DFT results

CsH2PO2 (cesium hypophosphite) (Pnma)
functional: r2SCAN meta-GGA
Cs root mean square displacement (1D RMSD) at 0 K: 0.055 Å
H root mean square displacement (1D RMSD) at 0 K: 0.172 Å
P root mean square displacement (1D RMSD) at 0 K: 0.072 Å
O root mean square displacement (1D RMSD) at 0 K: 0.090 Å

MoF5 (molybdenum pentafluoride) (Pbcm)
functional: r²SCAN+U+rVV10
Mo root mean square displacement (1D RMSD) at 0 K: 0.044 Å
F root mean square displacement (1D RMSD) at 0 K: 0.077 Å

SnBi6Se10 (R-3m)
functional: r²SCAN+rVV10
Bi root mean square displacement (1D RMSD) at 0 K: 0.037 Å
Sn root mean square displacement (1D RMSD) at 0 K: 0.045 Å
Se root mean square displacement (1D RMSD) at 0 K: 0.045 Å

ZnV2O6 (Pbcn)
functional: r2SCAN meta-GGA
Zn root mean square displacement (1D RMSD) at 0 K: 0.043 Å
V root mean square displacement (1D RMSD) at 0 K: 0.037 Å
O root mean square displacement (1D RMSD) at 0 K: 0.055 Å

AuYBa2O6 (Fm-3m)
functional: r2SCAN meta-GGA
Ba root mean square displacement (1D RMSD) at 0 K: 0.037 Å
Y root mean square displacement (1D RMSD) at 0 K: 0.033 Å
Au root mean square displacement (1D RMSD) at 0 K: 0.024 Å
O root mean square displacement (1D RMSD) at 0 K: 0.062 Å

VZrO4 (C2/m)
functional: r²SCAN+U
Zr root mean square displacement (1D RMSD) at 0 K: 0.033 Å
V root mean square displacement (1D RMSD) at 0 K: 0.038 Å
O root mean square displacement (1D RMSD) at 0 K: 0.059 Å

ScNbO4 (scandium niobate) (Pnc2)
functional: r2SCAN meta-GGA
Sc root mean square displacement (1D RMSD) at 0 K: 0.041 Å
Nb root mean square displacement (1D RMSD) at 0 K: 0.032 Å
O root mean square displacement (1D RMSD) at 0 K: 0.055 Å

Mn3Ni (P63/mmc)
functional: r2SCAN meta-GGA
Mn root mean square displacement (1D RMSD) at 0 K: 0.043 Å
Ni root mean square displacement (1D RMSD) at 0 K: 0.042 Å